crystal & symmetry & functional & result \\
\hline
orthorhombic AuCoLa2 & Amm2, orthorhombic & r2SCAN meta-GGA & abs. cross section per particle volume (small sphere in water, 400–700 nm) 20 μm²/μm³; abs. cross section per particle volume (small sphere in water, 700–1350 nm) 5.3 μm²/μm³ \\
SrCaAg10 & Pmmm & r2SCAN meta-GGA & R at λ = 450 nm 76 %; R at λ = 550 nm 83 %; R at λ = 633 nm 85 %; R at λ = 650 nm 85 % \\